Computed values

crystal & symmetry & system & theory & calculated energy band gap [eV] \\
\hline
In2Ga2PSb3 & Amm2 & - & r²SCAN & 0.0 \\
Pt4CuSn & C2/m & (100) surface, 6.6 Å film & HSE03+SOC & 0.0 \\